DFT results

Calculations on a substrate-free ZrO₂ film 8 cation layers thick, cut parallel to the (-101) plane of the monoclinic P21/c crystal (with 3 × (O replaced by NH) on each face per 35 Å² cell) with one-shot HSE06 on r²SCAN+rVV10 orbitals and geometries (remark: not checked against measurements) yield a γ_surf (mean of both faces, relative to the crystal and free NH3 and H2O at 0 K) of 2.63 J/m^2, a relative energy (references: monoclinic P21/c bulk, free NH₃ and free H₂O, 0 K) of 725.1 meV per cation and a ΔE_rxn of the bare slab with NH₃, evolving H₂O, per O exchanged for NH (negative if exothermic) of 0.927 eV.